TiWVC₃ [P3m1, trigonal], +1% isotropic strain within the (10-10) plane | DFT-r2SCAN | lowest optical phonon frequency at Γ (imaginary shown as negative): 95.34 cm⁻¹
CaBi₂ZrO₆ [R3, rhombohedral], 6 GPa | r2SCAN+D3(BJ) | lowest optical phonon frequency at Γ (imaginary shown as negative): 87.48 cm⁻¹ | mean high-frequency relative permittivity: 5.402 | polarization-averaged long-wavelength refractive index: 2.324 | Δn (ne − no): -0.080
LiSrAs [P6₃/mmc, hexagonal] | PET-OMat-S (machine-learned potential) | lowest optical phonon frequency at Γ (imaginary shown as negative): 85.81 cm⁻¹
PNO₂F₆ [C2/m, monoclinic], 1 GPa | SevenNet-l3i5+D3(BJ) (machine-learned potential) | lowest optical phonon frequency at Γ (imaginary shown as negative): 22.38 cm⁻¹
RuAl₇ [P4/mmm, tetragonal] | DFT-PBEsol | lowest optical phonon frequency at Γ (imaginary shown as negative): 91.09 cm⁻¹ | phonon-induced electrical resistivity parallel to the basal plane at room temperature: 11.10 uOhm cm | phonon-limited resistivity along the c axis at room temperature: 17.59 uOhm cm | electron-phonon interaction constant lambda: 0.543 | mean free path of electrons at room temperature: 7.740 nm
ordered TiPtNiIn₀.₅Al₀.₅ [P-4m2, tetragonal], under uniaxial strain of +1% in the [001] direction, other dimensions fixed | SevenNet-0 (machine-learned potential) | lowest optical phonon frequency at Γ (imaginary shown as negative): -52.37 cm⁻¹
Zn₂CdSe₂Te [Cmc2₁, orthorhombic] | DFT-PBEsol | lowest optical phonon frequency at Γ (imaginary shown as negative): 38.73 cm⁻¹
B2 CoFe [Pm-3m, cubic], +2.4% isotropic strain within the (110) plane | DFT-HSE06 | lowest optical phonon frequency at Γ (imaginary shown as negative): 240.1 cm⁻¹
Pb₂MgSnTe₄ [R3m, rhombohedral] | PET-MAD-S 1.6 (machine-learned potential) | lowest optical phonon frequency at Γ (imaginary shown as negative): 38.64 cm⁻¹
Zn2GeO4 [Imma], on the lattice of Zn2ZrO4 | SevenNet-l3i5+D3(BJ) (machine-learned potential) | lowest optical phonon frequency at Γ (imaginary shown as negative): 35.26 cm⁻¹
CuAl [P4/mmm, tetragonal] | MACE-MPA-0 (machine-learned potential) (remark: doubtful: it relaxed to a cell whose proportions differ from the given one's by over 8%) | lowest optical phonon frequency at Γ (imaginary shown as negative): 190.3 cm⁻¹
CdGePSb [I212121] | PET-OMat-S+D3(BJ) (machine-learned potential) | lowest optical phonon frequency at Γ (imaginary shown as negative): 35.45 cm⁻¹
CuAuSn [I4/mmm, tetragonal] | DFT-r2SCAN | lowest optical phonon frequency at Γ (imaginary shown as negative): 31.88 cm⁻¹
ordered Ba₁.₅Sr₀.₅AuO₂I [Cm, monoclinic] | DFT-PBEsol | lowest optical phonon frequency at Γ (imaginary shown as negative): 40.44 cm⁻¹ | mean high-frequency relative permittivity: 4.241 | polarization-averaged long-wavelength refractive index: 2.059
Pt₂AgCu₅ [P4/mmm, tetragonal] | DFT-PBEsol | lowest optical phonon frequency at Γ (imaginary shown as negative): 87.22 cm⁻¹
CoPt₃O₆ [Cmmm, orthorhombic], 4 GPa | DFT-PBEsol (remark: not the ground state) | lowest optical phonon frequency at Γ (imaginary shown as negative): 116.6 cm⁻¹